Calculated properties

HSE06@PBE gives the (1 1 0) face of cubic gallium arsenide (film thickness 12.2 Å) an E_vac − E_CBM of 3.86 eV. When the (110) surface of GaAs (F-43m) is measured, the electron affinity is 4.07 eV (single crystal, (110) face, photoelectric threshold minus gap). DFT-LDA predicts that the (11-20) surface of LiBiO3 (space group R-3c) (5.5 Å film) has an E_vac − E_CBM of 6.90 eV. GGA-PBE predicts that the (11-20) face of trigonal BeMgO2 (space group P3m1) (film thickness 6.1 Å) has an E_vac − E_CBM of 2.11 eV. HSE06@PBE predicts that a 2D form of orthorhombic boron nitride (BN) (space group Fmm2) (5 ML) has an E_vac − E_CBM of 1.02 eV. Experiment gives BN (cubic, F-43m) an electron affinity of -0.3 eV. DFT-LDA gives a 2D form of orthorhombic PbSnO2 (space group Imma) (1-layer-thick film) an E_vac − E_CBM of 2.44 eV. GGA-PBE predicts that a 2D form of In2SSe (remark: doubtful) has an E_vac − E_CBM of 4.72 eV. PBE+D3(BJ) predicts that a sheet of skippenite (Bi2Se2Te) (space group R-3m) (2 layers) has an E_vac − E_CBM of 4.77 eV. PBE+D3(BJ) predicts that a sheet of SiSSe (space group P3m1) (1 layer) (remark: doubtful) has an E_vac − E_CBM of 5.26 eV. DFT-LDA gives the (1 1 0) face of 3C-silicon carbide (space group F-43m) (H-terminated 20.1 Å slab) an E_vac − E_CBM of 3.46 eV. WC predicts that a (110)-oriented film of cadmium selenide (CdSe) (thickness ≈ 9 Å, Te substituted for the outermost Se) has an E_vac − E_CBM of 4.00 eV. optB88-vdW gives a sheet of WMoSe4 (space group Pmma) (3 layers) an E_vac − E_CBM of 4.13 eV. GGA-PBE predicts that a sheet of SnBi2Te4 has an E_vac − E_CBM of 4.39 eV. GGA-PBEsol gives the (0 1 0) face of orthorhombic SnSiO4 (space group P21212) (film thickness 7.4 Å) an E_vac − E_CBM of 5.39 eV. revPBE+D3(BJ) predicts that the (1 0 0) face of monoclinic InGaO3 (film thickness 6.5 Å) has an E_vac − E_CBM of 4.84 eV. r²SCAN gives the (11-20) face of trigonal GaAlBi2 (space group P3m1) (film thickness 6.7 Å) an E_vac − E_CBM of 4.28 eV. GGA-PBE gives the (11-20) face of trigonal Ga3AlN4 (space group P3m1) (film thickness 8.0 Å) an E_vac − E_CBM of 3.95 eV. rVV10 gives a sheet of AuHO2 (space group Pmn21) (1 layer) (remark: doubtful) an E_vac − E_CBM of 5.22 eV. revPBE+D3(BJ) gives the (11-20) face of hexagonal LiCuS (space group P63/mmc) (film thickness 3.9 Å) an E_vac − E_CBM of 1.59 eV. GGA-PBEsol predicts that the (010) surface of InAl2GaAs3Sb (space group Cm) (10.4 Å film) has an E_vac − E_CBM of 4.33 eV. GGA-PBE gives the (1 0 0) face of tetragonal Sr2HfTiO6 (space group I4/m) (film thickness 5.6 Å) an E_vac − E_CBM of 1.78 eV. PBE0@PBE gives a 2D form of monoclinic Sn2S3Se (space group Cm) (1-layer-thick film) (remark: doubtful) an E_vac − E_CBM of 4.59 eV. GGA-PBE gives the (11-20) face of rhombohedral Hg2STe (space group R3m) (film thickness 8.7 Å) an E_vac − E_CBM of 4.37 eV. PBEsol+D3(BJ) predicts that the (0 0 1) face of orthorhombic Mg4ZnO5 (space group Immm) (film thickness 7.4 Å) has an E_vac − E_CBM of 2.70 eV. RPBE predicts that the (11-20) face of rhombohedral MgSnAs2 (space group R3m) (film thickness 8.7 Å) has an E_vac − E_CBM of 4.35 eV. HSE predicts that the (010) surface of brookite TiO2 (space group Pbca) (4.6 Å film) has an E_vac − E_CBM of 4.17 eV. Experiment gives TiO2 (rutile, P42/mnm) an electron affinity of 3.9 eV (approximate). GGA-PBEsol gives the (1 0 0) face of orthorhombic TiGeO4 (space group Cmmm) (film thickness 12.8 Å) an E_vac − E_CBM of 6.02 eV. GGA-PBEsol predicts that the (1 0 0) face of tetragonal strontium lanthanum gallate (SrLaGaO4) (space group I4mm) (film thickness 9.6 Å) has an E_vac − E_CBM of 1.86 eV. PBE+D3 gives the (110) surface of ZnSnSb2 (space group I-42d) (8.9 Å film) an E_vac − E_CBM of 4.29 eV. DFT-LDA gives the (0 1 0) face of monoclinic Zn3S2Se (space group Cc) (film thickness 11.4 Å) an E_vac − E_CBM of 3.90 eV. r²SCAN predicts that the (1 0 0) face of tetragonal In3Ga2P5 (space group I-4m2) (film thickness 8.2 Å) has an E_vac − E_CBM of 3.91 eV. HSE06@PBE gives the (1 0 0) face of rutile tin dioxide (film thickness 4.8 Å) an E_vac − E_CBM of 6.07 eV. Experiment gives SnO2 (rutile, P42/mnm) an electron affinity of 4.5 eV (approximate, from conduction band minimum versus vacuum). HSE06@PBE gives a 2D form of rhombohedral bismuth telluride (Bi2Te3) (space group R-3m) (1-layer-thick film) an E_vac − E_CBM of 4.12 eV. In experiments on Bi2Te3 (R-3m), the electron affinity is 5.2 eV.